| compound | space group | case | method | result |
|---|---|---|---|---|
| monoclinic NaAlCr₂O₈ | C2/m, no. 12 | - | PBEsol | CBM effective mass 2.57 m_e |
| monoclinic Nb₂PdS₄ | C2/m, no. 12 | - | PBEsol | density of states within about 0.2 eV of the Fermi energy 0.539 states/eV per atom; VRH shear modulus G 45.05 GPa; VRH Young's modulus 118.8 GPa; Voigt-Reuss-Hill Poisson ratio ν_VRH 0.318; speed of sound (longitudinal, polycrystalline) 5.354 km/s; transverse sound velocity vt of the polycrystalline aggregate 2.764 km/s |
| orthorhombic C₂Cl₄N₃P | Cmcm, no. 63 | at 4 GPa | r2SCAN+D3(BJ) | cell length a 6.455 Å; b 12.40 Å; lattice parameter c 8.141 Å; mass per unit volume 2.435 g/cm3; mean nearest-neighbor separation 1.551 Å; shortest center-to-vertex distance in the Cl coordination polyhedron 1.731 Å |
| tetragonal Rb₂CdGeSe₄ | I4̄, no. 82 | - | LAK | CBM effective mass 0.32 m_e |
| Al8Sb7As | Fmm2 | - | r²SCAN | speed of sound (longitudinal, polycrystalline) 4.980 km/s; transverse sound velocity vt of the polycrystalline aggregate 2.849 km/s; Debye temperature from elastic wave velocities 308.1 K |
| trigonal MgCdZn₄Te₆ | P3m1, no. 156 | - | r²SCAN | CBM effective mass 0.12 m_e |
| tetragonal Nb₃Ru₄Ni | I4/mmm, no. 139 | - | PBEsol | volume 14.7 Å^3/atom |
| tetragonal MgCoNi₂B | P4/mmm, no. 123 | - | PBEsol | C44 72.55 GPa; Voigt-Reuss-Hill Poisson ratio ν_VRH 0.284; speed of sound (longitudinal, polycrystalline) 6.755 km/s; transverse sound velocity vt of the polycrystalline aggregate 3.709 km/s; Debye temperature from elastic wave velocities 553.9 K |